Computed values

According to harmonic transition-state theory on r²SCAN+rVV10//rev-vdW-DF2, the reaction RuH(PF2)(PF3)2* → RuH(PF2)(PF3)* + PF3* on Ru(0001) (remark: the same calculation in rev-vdW-DF2 missed its lab check on barriers; an earlier saddle may be higher) has a log10(k_1/s⁻¹), forward step, T = 200 °C of 7.3, a log10(k_1/s⁻¹), forward step, T = 300 °C of 8.2, a log10(k_1/s⁻¹), forward step, T = 400 °C of 8.9 and a log₁₀(k_−1/s⁻¹), reverse step, per site with θ = 1 for each reacting adsorbate, T = 300 °C of 6.9.

According to harmonic transition-state theory on optB88-vdW//rev-vdW-DF2, the reaction Zn(C2H5)2* → Zn(C2H5)* + C2H5* on Rh(111) precovered with 6.0 Cl per nm² (1.01 nm² cell) (remark: the same calculation in rev-vdW-DF2 missed its lab check on clean surfaces' barriers; may be too fast, as any rise to the separated fragments isn't counted) has a log10(k_1/s⁻¹), forward step, T = 200 °C of 12.2, a log10(k_1/s⁻¹), forward step, T = 300 °C of 12.3 and a log10(k_1/s⁻¹), forward step, T = 400 °C of 12.4.

At the harmonic transition-state theory on rev-vdW-DF2 level, cyclo[C(CCH)CHCH(O)CHCHCH]_ads → cyclo[C(CC)CHCH(O)CHCHCH]_ads + H_ads at the molybdenum (111) surface (remark: this method missed its lab check on barriers) shows a log10(k_1/s⁻¹), forward step, T = 200 °C of 10.6, a log10(k_1/s⁻¹), forward step, T = 300 °C of 11.1, a log10(k_1/s⁻¹), forward step, T = 400 °C of 11.5 and a log₁₀(k_−1/s⁻¹), reverse step, per site with θ = 1 for each reacting adsorbate, T = 300 °C of 5.1.